First-principles data

| crystal | system | functional | remark | fluorine binding energy with respect to interstitial F 5.5 Å into amorphous Al₂O₃ (positive = bound), Fermi level at the valence-band maximum of amorphous ZrO₂ [eV] | E_b (positive if bound) vs. interstitial F 5.5 Å into amorphous Al₂O₃, E_F at mid-gap of amorphous ZrO₂ [eV] |
|---|---|---|---|---|---|
| O vacancy with added F near the amorphous ZrO₂/amorphous Al₂O₃ interface | d_int = 0.9 Å (in a-Al₂O₃, from interface #1) | r2SCAN | one site in one model; includes a wider rearrangement of the stack; a lower structure may be missing; not checked against measurements | 2.04 | 2.04 |